Calculated properties

hexagonal ScHSe in #187, temperature: 300, grain: 20; Boltzmann equation in the hybrid HSE06; average lattice thermal conductivity at 300 K from the Boltzmann transport equation (HSE06): 18.19 W/mK; lattice contribution to the thermal conductivity at 300 K, minimized over direction (Boltzmann equation, HSE06 hybrid functional): 17.48 W/mK; anisotropy factor κ_lat(max)/κ_lat(min) at T = 300 K from the BTE with the HSE06 hybrid functional: 1.12; HSE06-BTE average phonon linewidth normalized by frequency at 300 K: 0.39 %; HSE06 BTE fraction of phonon thermal conductivity arising from intermode tunneling at 300 K: 0.17 %; average lattice thermal conductivity at 300 K for a grain size of 20 nm (HSE06): 6.8 W/mK
cubic AcOF (actinium oxyfluoride) in #216, temperature: 300; Boltzmann equation in the hybrid HSE06; average lattice thermal conductivity at 300 K from the Boltzmann transport equation (HSE06): 9.97 W/mK; lattice contribution to the thermal conductivity at 300 K, minimized over direction (Boltzmann equation, HSE06 hybrid functional): 9.97 W/mK; anisotropy factor κ_lat(max)/κ_lat(min) at T = 300 K from the BTE with the HSE06 hybrid functional: 1.00; HSE06-BTE average phonon linewidth normalized by frequency at 300 K: 2.32 %; HSE06 BTE fraction of phonon thermal conductivity arising from intermode tunneling at 300 K: 1.74 %
sphalerite (zinc(II) sulfide), temperature: 300; Boltzmann equation in the hybrid HSE06; average lattice thermal conductivity at 300 K from the Boltzmann transport equation (HSE06): 35.39 W/mK; lattice contribution to the thermal conductivity at 300 K, minimized over direction (Boltzmann equation, HSE06 hybrid functional): 35.39 W/mK; anisotropy factor κ_lat(max)/κ_lat(min) at T = 300 K from the BTE with the HSE06 hybrid functional: 1.00; HSE06-BTE average phonon linewidth normalized by frequency at 300 K: 1.93 %; HSE06 BTE fraction of phonon thermal conductivity arising from intermode tunneling at 300 K: 1.00 % [measured: thermal conductivity = 26.6 W/(m K) (cubic, single crystal, 298 K)]
calcite-type aluminium orthoborate in #167, temperature: 300; Boltzmann equation in the hybrid HSE06; average lattice thermal conductivity at 300 K from the Boltzmann transport equation (HSE06): 42.17 W/mK; lattice contribution to the thermal conductivity at 300 K, minimized over direction (Boltzmann equation, HSE06 hybrid functional): 40.58 W/mK; anisotropy factor κ_lat(max)/κ_lat(min) at T = 300 K from the BTE with the HSE06 hybrid functional: 1.06; HSE06-BTE average phonon linewidth normalized by frequency at 300 K: 0.60 %; HSE06 BTE fraction of phonon thermal conductivity arising from intermode tunneling at 300 K: 1.00 %
triclinic CuIn₄Se₆ in #1, temperature: 300; Boltzmann equation in the hybrid HSE06; average lattice thermal conductivity at 300 K from the Boltzmann transport equation (HSE06): 0.69 W/mK; lattice contribution to the thermal conductivity at 300 K, minimized over direction (Boltzmann equation, HSE06 hybrid functional): 0.55 W/mK; anisotropy factor κ_lat(max)/κ_lat(min) at T = 300 K from the BTE with the HSE06 hybrid functional: 1.43; HSE06-BTE average phonon linewidth normalized by frequency at 300 K: 3.46 %; HSE06 BTE fraction of phonon thermal conductivity arising from intermode tunneling at 300 K: 19.66 %
monoclinic Cu₂Be₁₃Te₁₄ in #6, temperature: 300; Boltzmann equation in the hybrid HSE06; average lattice thermal conductivity at 300 K from the Boltzmann transport equation (HSE06): 4.83 W/mK; lattice contribution to the thermal conductivity at 300 K, minimized over direction (Boltzmann equation, HSE06 hybrid functional): 2.06 W/mK; anisotropy factor κ_lat(max)/κ_lat(min) at T = 300 K from the BTE with the HSE06 hybrid functional: 3.16; HSE06-BTE average phonon linewidth normalized by frequency at 300 K: 2.49 %; HSE06 BTE fraction of phonon thermal conductivity arising from intermode tunneling at 300 K: 9.69 %
R-niobia, temperature: 300; Boltzmann equation in the hybrid HSE06; average lattice thermal conductivity at 300 K from the Boltzmann transport equation (HSE06): 10.23 W/mK; lattice contribution to the thermal conductivity at 300 K, minimized over direction (Boltzmann equation, HSE06 hybrid functional): 8.05 W/mK; anisotropy factor κ_lat(max)/κ_lat(min) at T = 300 K from the BTE with the HSE06 hybrid functional: 1.49; HSE06-BTE average phonon linewidth normalized by frequency at 300 K: 2.30 %; HSE06 BTE fraction of phonon thermal conductivity arising from intermode tunneling at 300 K: 3.00 % [measured: Nb2O5 (amorphous): thermal conductivity = 1 W/(m K) (film, 298 K, before heating, picosecond thermoreflectance)]
trigonal Ga₂Al₄O₉ in #165, temperature: 300; Boltzmann equation in the hybrid HSE06; average lattice thermal conductivity at 300 K from the Boltzmann transport equation (HSE06): 15.30 W/mK; HSE06 lattice thermal conductivity along the least conductive direction at 300 K: 14.4 W/mK; anisotropy factor κ_lat(max)/κ_lat(min) at T = 300 K from the BTE with the HSE06 hybrid functional: 1.19; HSE06-BTE average phonon linewidth normalized by frequency at 300 K: 1.15 %; HSE06 BTE fraction of phonon thermal conductivity arising from intermode tunneling at 300 K: 5.32 %
tetragonal Si₃C₂S₂ in #115, temperature: 300; Boltzmann equation in the hybrid HSE06+D3; average lattice thermal conductivity at 300 K from the Boltzmann transport equation (HSE06): 119.04 W/mK; lattice contribution to the thermal conductivity at 300 K, minimized over direction (Boltzmann equation, HSE06 hybrid functional): 6.39 W/mK; anisotropy factor κ_lat(max)/κ_lat(min) at T = 300 K from the BTE with the HSE06 hybrid functional: 27.43; HSE06-BTE average phonon linewidth normalized by frequency at 300 K: 0.25 %; HSE06 BTE fraction of phonon thermal conductivity arising from intermode tunneling at 300 K: 0.08 %